| crystal | case | functional | remark | E(parent bulk) − E(monoclinic P21/c bulk) [meV per cation] |
|---|---|---|---|---|
| a free-standing (112) film of 8 cation layers cut from tetragonal (P42/nmc) ZrO2 | indexed on a 3.6 × 3.6 × 5.2 Å cell, with 1 NH3 taken up on each face per 37 Å² cell | r2SCAN+rVV10 | not checked against measurements | 60.9 |